First-principles data

r2SCAN meta-GGA predicts that ScPd2Ga (space group Fm-3m) (r2SCAN structure) (remark: the lattice has imaginary phonons at 295 K in one or more functionals) has a ballistic conductance per area (across the (001) plane) of 0.717 ×10¹⁵ S/m², a ballistic conductance per area (across the (110) plane) of 0.791 ×10¹⁵ S/m² and a ballistic conductance per area (across the (111) plane) of 0.844 ×10¹⁵ S/m².
LAK gives MgCuAl2 (space group #63) (remark: not checked against measurements) a ballistic conductance per area (across the (001) plane) of 0.669 ×10¹⁵ S/m², a ballistic conductance per area (across the (100) plane) of 0.619 ×10¹⁵ S/m², a ballistic conductance per area (across the (010) plane) of 0.485 ×10¹⁵ S/m², a ballistic conductance per area (across the (110) plane) of 0.616 ×10¹⁵ S/m², a ballistic conductance per area (across the (101) plane) of 0.669 ×10¹⁵ S/m² and a ballistic conductance per area (across the (011) plane) of 0.640 ×10¹⁵ S/m².